Simulation summary

1. orthorhombic Fe5Ir3 (110) [#65]: r²SCAN surface energy 2.66 J m⁻²
2. tetragonal Fe2Co3 (001) [#139]: r²SCAN surface energy 2.82 J m⁻²
3. Mn4Al11 [P-1], (10-1) surface: r²SCAN surface energy 1.41 J m⁻²
4. rhombohedral Ti2Co3Sn2 (01-15) [#160]: r²SCAN surface energy 1.91 J m⁻²
5. orthorhombic Cu2GeSe2S (310) [#36]: r²SCAN surface energy 0.31 J m⁻²
6. tetragonal Hf3GeO8 (105) [#121]: r²SCAN surface energy 1.66 J m⁻²
7. orthorhombic Ti2ZnGe3 (001) [#38]: r²SCAN surface energy 1.12 J m⁻²
8. orthorhombic Na2NiSe2 (021) [#36], non-spin-polarized: r²SCAN surface energy 0.42 J m⁻²
9. Ru3PdGa4 [Pmmm], (112) surface: r²SCAN surface energy 1.74 J m⁻²
10. orthorhombic TiGe (211) [#62]: GGA-PBEsol surface energy 1.56 J m⁻²
11. Ag3BiTe3 [R-3], (10-14) surface: r²SCAN (remark: perhaps lowered by a distortion) surface energy 0.25 J m⁻²
12. Fe3Ni4Al [I4/mmm], (001) surface: r²SCAN surface energy 2.40 J m⁻²
13. orthorhombic Pd2PtCu (100) [#65]: r²SCAN surface energy 1.90 J m⁻²
14. CrFe3 [Pm-3m], (221) surface: r²SCAN surface energy 2.39 J m⁻²
15. orthorhombic Na2AuBi (110) [#63]: r²SCAN surface energy 0.31 J m⁻²
16. Sr2AuN [Cmcm], (010) surface: r²SCAN surface energy 0.53 J m⁻²
17. monoclinic SiClF3 (chlorotrifluorosilane) [#4], (20-1) facet: r²SCAN+rVV10 surface energy 0.10 J m⁻²
18. MgSiAsP [Cc], (221) surface: r²SCAN surface energy 0.84 J m⁻²
19. triclinic C16H12N2ClF (012) [#2]: r²SCAN+rVV10 surface energy 0.18 J m⁻²
20. orthorhombic Ca2IrO5 (100) [#62]: r²SCAN+rVV10 (remark: perhaps lowered by a distortion) surface energy 1.05 J m⁻²
21. orthorhombic Sc3Ni3Al (131) [#63], non-spin-polarized: r²SCAN surface energy 1.67 J m⁻²
22. rhombohedral TlInSe2 (thallium indium diselenide) [#166], (0001) facet: r²SCAN+rVV10 surface energy 0.34 J m⁻²
23. MgAu2SnS4 [P2], (11-1) surface: r²SCAN surface energy 0.27 J m⁻²
24. orthorhombic HfTiZnN (001) [#63]: r²SCAN surface energy 1.88 J m⁻²